{"compound": "ScHf4N5", "space_group": "R-3m", "method": "r²SCAN", "reflectance (λ = 450 nm) [%]": 78, "reflectance (λ = 550 nm) [%]": 92, "reflectance (λ = 633 nm) [%]": 95, "reflectance (λ = 650 nm) [%]": 95}
{"compound": "SrRh2Zn2", "space_group": "I4/mmm", "method": "r²SCAN", "CIE 1976 lightness": 80, "CIELAB a*": 0.00, "b*": 1, "chroma in the CIE L*a*b* colour space": 1}
{"compound": "V3Al", "space_group": "P21/m", "method": "r²SCAN", "V 3d orbital occupancy per atom": 4.0, "V 3d-band center vs. E_F (occupied states) [eV]": -1.59, "Al 3p orbital occupancy per atom": 2.6, "Al 3p-band center vs. E_F (occupied states) [eV]": -3.11}
{"compound": "ScRh3C", "space_group": "Pm-3m", "method": "r²SCAN", "volume-normalized absorption cross section of a small nanosphere in water (400–700 nm) [μm²/μm³]": 9.5, "volume-normalized absorption cross section of a small nanosphere in water (700–1350 nm) [μm²/μm³]": 3.5}
{"compound": "CsGdMgTe3", "space_group": "Cmcm", "method": "HSE", "calculated bandgap [eV]": 2.39}
{"compound": "Y4Pt3Ag", "space_group": "R-3m", "method": "r²SCAN", "Fermi-level DOS including spin-orbit effects [per eV per atom]": 0.58}
{"compound": "Tl2SrUF8", "space_group": "Pmmm", "method": "r²SCAN+U", "first-neighbor distance r(U–F) [Å]": 2.23, "first-neighbor distance r(Sr–F) [Å]": 2.49, "first-neighbor distance r(Tl–F) [Å]": 2.68}
{"compound": "TiNbInC", "space_group": "P-6m2", "method": "r²SCAN", "absorptive part of the interband relative permittivity at 0.5 eV": 40, "absorptive part of the interband relative permittivity at 0.75 eV": 43, "absorptive part of the interband relative permittivity at 1 eV": 31, "absorptive part of the interband relative permittivity at 1.25 eV": 27, "absorptive part of the interband relative permittivity at 1.5 eV": 25, "absorptive part of the interband relative permittivity at 2 eV": 17}
{"compound": "BaSr3Cl8", "space_group": "I4/mmm", "method": "r²SCAN+rVV10", "electron effective mass in the ab plane [mₑ]": 0.74, "m_e*[001] [mₑ]": 0.72}
{"compound": "La2Rh4CuSb3", "space_group": "P-4m2", "method": "r²SCAN", "avg. Bader charge (La) [e]": 1.60, "avg. Bader charge (Rh) [e]": -0.79, "avg. Bader charge (Cu) [e]": -0.01, "avg. Bader charge (Sb) [e]": 0.00}
{"compound": "CaNiPdAs2", "space_group": "I-4m2", "method": "r²SCAN", "real part of the dielectric function at 633 nm": 1.7, "absorptive part ε_2 of the complex permittivity for 633 nm light": 10}
{"compound": "C30H24F6N8O8S2Zn", "space_group": "P-1", "method": "r²SCAN+rVV10", "⟨V_Bader⟩(F) [Å³]": 15.2}
{"compound": "C10H11BrN4", "space_group": "P-1", "method": "r²SCAN+rVV10 shifted to the HSE06 gap", "refractive index n at 33° from [010] (λ = 589 nm)": 1.54, "principal refractive index at 589 nm (axis close to the bc-plane normal)": 1.84, "refractive index at 589 nm at 37° to the c axis": 2.02}
{"compound": "Cu8Ga2Si", "space_group": "C2/m", "method": "r²SCAN", "avg. Bader charge (Cu) [e]": -0.05, "avg. Bader charge (Ga) [e]": 0.20, "avg. Bader charge (Si) [e]": 0.03}
{"compound": "Ba5As2OSe", "space_group": "Cmc21", "method": "r²SCAN+rVV10 shifted to the HSE06 gap", "long-wavelength limit of the optical refractive index n_∞": 2.64, "electronic dielectric constant": 6.97, "refractive index at a wavelength of 589 nm": 3.09, "birefringence in the long-wavelength limit": 0.057, "birefringence at 589 nm": 0.242, "energy at which direct absorption first reaches 1 per micrometre [eV]": 1.21}
{"compound": "Cs2LiY(BH4)6", "space_group": "Fm-3", "method": "r²SCAN", "shear modulus [GPa]": 10.7, "Young's modulus [GPa]": 27.2, "Poisson's ratio": 0.27, "density ρ [g/cm^3]": 2.19, "hydrostatic bulk modulus [GPa]": 19.9, "universal anisotropy index (5G_V/G_R + K_V/K_R − 6)": 0.70}
{"compound": "ScMo5", "space_group": "Cmmm", "method": "r²SCAN", "single-crystal elastic constant C44 [GPa]": 74.1, "single-crystal elastic constant C55 [GPa]": 143, "single-crystal elastic constant C66 [GPa]": 83.1}
{"compound": "AcPdSb", "space_group": "P63/mmc", "method": "r²SCAN+rVV10", "EFG V_zz (Sb) [×10²¹ V/m²]": -10.0, "electric field gradient asymmetry η at the antimony nucleus": 0.00, "magnitude of the Sb quadrupole coupling constant [MHz]": 131, "highest ν_NQR(Sb) [MHz]": 39.4}
{"compound": "Li2ZnF4", "space_group": "C2/m", "method": "r²SCAN", "magnitude of the Zn quadrupole coupling constant [MHz]": 9.36, "highest ν_NQR(Zn) [MHz]": 2.70}
{"compound": "Ni2In-type MnCoSi", "space_group": "P63/mmc", "method": "r²SCAN", "absorptive part of the interband relative permittivity at 3 eV": 11, "absorptive part of the interband relative permittivity at 5 eV": 9.2}
{"compound": "Ba2Pd(AsO4)2", "space_group": "C2/m", "method": "r²SCAN", "effective electron mass in the b direction [mₑ]": 0.81, "m_e*[001] [mₑ]": 24}
{"compound": "Na2MnSn2S6", "space_group": "C2/m", "method": "r²SCAN", "net magnetic moment μ [μB per atom]": 0.00}
{"compound": "Sr2PdSnO6", "space_group": "P21/c", "method": "HSE", "calculated bandgap [eV]": 2.00}
{"compound": "CoRhIr2", "space_group": "I4/mmm", "method": "r²SCAN", "local magnetic moment on Co [μB]": 2.12, "local magnetic moment on Rh [μB]": 0.05, "local magnetic moment on Ir [μB]": 0.30}